## the reaction NiCl2* + H* → NiCl* + HCl* on Si-terminated NiSi2(111)
rev-vdW-DF2 results
dTS(Ni-Cl), breaking bond: 3.63 angstrom
Cl-H bond length in the transition state (forming bond): 1.58 angstrom
magnitude of the TS imaginary frequency with the slab atoms held fixed: 899 cm-1
net Bader charge of the adsorbate at the transition state: -0.90 e
zero-point energy contribution to the forward activation barrier: -0.11 eV

## the reaction Ni(tmeda)Cl2* + Al(C2H5)2* → Ni(tmeda)Cl* + Al(C2H5)2Cl* on Al/Ni-terminated NiAl(110), tmeda: tetramethylethylenediamine
rev-vdW-DF2 results
remark: further bonds break past the saddle
dTS(Ni-Cl), breaking bond: 2.56 angstrom
Cl-Al bond length in the transition state (forming bond): 2.66 angstrom
magnitude of the TS imaginary frequency with the slab atoms held fixed: 41 cm-1
net Bader charge of the adsorbate at the transition state: -0.22 e
zero-point energy contribution to the forward activation barrier: 0.00 eV

## reaction NiCl2* + Si* → NiCl* + SiCl* on Ni/Si-terminated NiSi(111)
rev-vdW-DF2 results
dTS(Ni-Cl), breaking bond: 2.59 angstrom
Cl-Si bond length in the transition state (forming bond): 2.42 angstrom
magnitude of the TS imaginary frequency with the slab atoms held fixed: 126 cm-1
net Bader charge of the adsorbate at the transition state: -1.00 e
zero-point energy contribution to the forward activation barrier: -0.02 eV